DFT results

Calculations on Mo2GeSi3 (Amm2) with rev-vdW-DF2 yield an atomic volume of 14.1 Å³ per atom. With rev-vdW-DF2, we obtain for ordered Rb₀.₅Na₀.₅Mg₀.₅Zn₀.₅As (Pmm2) a computed Eg of 0.16 eV. With HLE16, we obtain for Pb₃ZnSeTe₃ (Amm2) an average electronic part of the relative permittivity of 10.63 and a mean long-wavelength refractive index of 3.260. Calculations on ZrTiP₂O (C2/m) with r²SCAN (remark: without LO-TO splitting) yield an ω_max(Γ) of 602 cm⁻¹.